Simulation summary

Ga<sub>2</sub>O<sub>6</sub>PbZn (space group P-6m2, No. 187); r²SCAN (remark: doubtful); average DOS within approximately ±0.2 eV of the Fermi level: 0.125 states/eV per atom
TiGeSi (space group Fdd2); WC; average DOS within approximately ±0.2 eV of the Fermi level: 0.373 states/eV per atom
AgB<sub>2</sub>LiSi<sub>2</sub> (space group P-3m1, No. 164), lattice parameters set to LiCuB<sub>2</sub>Si<sub>2</sub> values; GGA-PBE; average DOS within approximately ±0.2 eV of the Fermi level: 0.139 states/eV per atom
CdS<sub>2</sub>Sn (space group P4/mmm, No. 123); LAK; average DOS within approximately ±0.2 eV of the Fermi level: 0.137 states/eV per atom
C<sub>2</sub>N<sub>3</sub>Zr<sub>5</sub> (space group C2/m, No. 12), +0.75% uniaxial strain parallel to [100]; r²SCAN; average DOS within approximately ±0.2 eV of the Fermi level: 0.268 states/eV per atom; strain energy E<sub>s</sub>: 0.880 meV per atom; σ<sub>uniaxial</sub> (tensile > 0): 3.150 GPa
CrSe2 (space group P-3m1), +3% biaxial strain in the (0001) plane; rev-vdW-DF2; average DOS within approximately ±0.2 eV of the Fermi level: 0.605 states/eV per atom; average v<sub>F</sub>: 3.774 10⁵ m/s; spin polarization near E<sub>F</sub>: 65.42 %; maximum local spin moment: 2.553 μB; strain energy E<sub>s</sub>: 12.90 meV per atom; mean in-plane stress σ<sub>∥</sub> (positive = tensile): 3.360 GPa
MoReTe<sub>4</sub>, atomically thin sheet; GGA-PBE; average DOS within approximately ±0.2 eV of the Fermi level: 0.366 states/eV per atom
N<sub>5</sub>Ti<sub>3</sub>V<sub>2</sub> (space group R-3m, No. 166), external pressure of 20 GPa; GGA-PBEsol (remark: doubtful); average DOS within approximately ±0.2 eV of the Fermi level: 0.452 states/eV per atom